monoclinic KBrCl (C2/m); r2SCAN+rVV10 shifted to the HSE06 gap; theoretical maximum power conversion efficiency of a 0.5 μm thick solar cell from direct absorption 0.4 %
orthorhombic SrF3 (Cmcm); r2SCAN shifted to the HSE06 gap; theoretical maximum power conversion efficiency of a 0.5 μm thick solar cell from direct absorption 4.0 %
triclinic C30H28S2 (P-1); r2SCAN+rVV10 shifted to the HSE06 gap; theoretical maximum power conversion efficiency of a 0.5 μm thick solar cell from direct absorption 4.1 %
cubic HfInF6 (Fm-3m); r2SCAN shifted to the HSE06 gap; theoretical maximum power conversion efficiency of a 0.5 μm thick solar cell from direct absorption 10.5 %